Computed values

a-InGaZnO4 (cooling rate 3 K/ps), O atom (bonded to 3 In and 1 Zn at 2.05 to 2.23 Å), melt-quench model no. 4, without defects by HSE06 on r2SCAN geometries (remark: such values missed their lab check; a learned potential made the glass) -> C_Q(¹⁷O) 2.38 MHz